Computed values

Q: What does r²SCAN+rVV10 give for the (100) surface of Mn4GaAl5 (C2/m) (17.7 Å film) (remark: doubtful: it includes the strain energy of another functional's geometry)?
A: The specific surface energy is 1.89 J/m^2.

Q: What does PET-OMat-S (machine-learned potential) give for the (110) surface of Ti3MnPd4 (P4/mmm, #123) (10.9 Å film)?
A: The specific surface energy is 1.67 J/m^2.

Q: What does BEEF-vdW give for the (001) surface of Co4InO8 (F-43m, #216) (12.2 Å film) (remark: doubtful: it includes the strain energy of another functional's geometry)?
A: The specific surface energy is 0.68 J/m^2.

Task: estimate the vdW-DF-C09 result for the (001) surface of ZrNiSi (I4/mmm, #139) (12.9 Å film) (remark: doubtful: it includes the strain energy of another functional's geometry).
Answer: specific surface energy 2.26 J/m^2

Task: estimate the r2SCAN meta-GGA result for the (110) surface of BaCd (Pm-3m, #221) (8.8 Å film).
Answer: specific surface energy 0.48 J/m^2

Q: What does HSE06 hybrid DFT give for the (10-10) surface of Nb2IrAl3 (P6_3/mmc, #194) (13.4 Å film) (remark: doubtful: it includes the strain energy of another functional's geometry)?
A: The specific surface energy is 1.92 J/m^2.

Task: estimate the SCAN+rVV10 result for the (101) surface of MoIr2 (I4_1/amd, #141) (7.6 Å film) (remark: doubtful: it includes the strain energy of another functional's geometry).
Answer: specific surface energy 3.91 J/m^2

Task: estimate the PET-OMat-S (machine-learned potential) result for the (001) surface of CaCu2In (Pmma, #51) (21.5 Å film).
Answer: specific surface energy 0.56 J/m^2

Q: What does PET-OMAD-S (machine-learned potential) give for the (110) surface of Ta2Ru (P4/mmm) (4.5 Å film)?
A: The specific surface energy is 2.43 J/m^2.

Task: estimate the HSE06 hybrid DFT result for the (10-10) surface of Zr2Ta3Ir (P6_3/mmc, #194) (14.3 Å film) (remark: doubtful: it includes the strain energy of another functional's geometry).
Answer: specific surface energy 2.60 J/m^2

Task: estimate the DFT (PBEsol) result for the (311) surface of Cu3Au-type Ni3In (4.4 Å film).
Answer: specific surface energy 1.74 J/m^2

Q: What does PET-OMat-S (machine-learned potential) give for the (001) surface of MoNiP (Pnma, #62) (10.4 Å film)?
A: The specific surface energy is 2.00 J/m^2.

Q: What does HSE06 hybrid DFT give for the (001) surface of scheelite-type ScVO4 (I41/a) (7.9 Å film)?
A: The specific surface energy is 0.52 J/m^2.

Q: What does DFT (PBEsol) give for the (010) surface of ordered Cd0.25Zn0.75Te (Cm, #8) (8.7 Å film)?
A: The specific surface energy is 0.29 J/m^2.

Q: What does r2SCAN meta-GGA give for the (110) surface of InGa2As3 (C222_1, #20) (16.5 Å film)?
A: The specific surface energy is 0.92 J/m^2.

Q: What does DFT (PBEsol) give for the (100) surface of Rh3CuGa4 (I4/mmm, #139) (4.0 Å film)?
A: The specific surface energy is 1.53 J/m^2.

Task: estimate the PET-OMat-S (machine-learned potential) result for the (001) surface of FeGeO3 clinopyroxene (C2/c) (7.5 Å film).
Answer: specific surface energy 1.09 J/m^2

Task: estimate the SevenNet-0 (machine-learned potential) result for the (11-20) surface of Sc2N (R-3m, #166) (4.8 Å film).
Answer: specific surface energy 1.68 J/m^2

Task: estimate the PET-OMat-S (machine-learned potential) result for the (010) surface of ordered Ta0.5Nb0.5Au (Cmm2, #35) (6.3 Å film).
Answer: specific surface energy 1.65 J/m^2

Task: estimate the SevenNet-0 (machine-learned potential) result for the (010) surface of CrRh2 (Cmcm) (13.7 Å film).
Answer: specific surface energy 2.24 J/m^2

Task: estimate the DFT (PBEsol) result for the (100) surface of SrIr2Ge2 (I4/mmm) (4.2 Å film).
Answer: specific surface energy 1.50 J/m^2

Task: estimate the PET-OMat-S (machine-learned potential) result for the (001) surface of UBiTe (P4/nmm, #129) (8.9 Å film).
Answer: specific surface energy 0.37 J/m^2

Task: estimate the HISS result for the (101) surface of Pt4Pd5Ge4 (I4/m, #87) (7.4 Å film) (remark: doubtful: it includes the strain energy of another functional's geometry).
Answer: specific surface energy 1.24 J/m^2

Task: estimate the PET-OMat-S (machine-learned potential) result for the (001) surface of Pd3Ag2Sn (P2/m) (13.9 Å film).
Answer: specific surface energy 0.90 J/m^2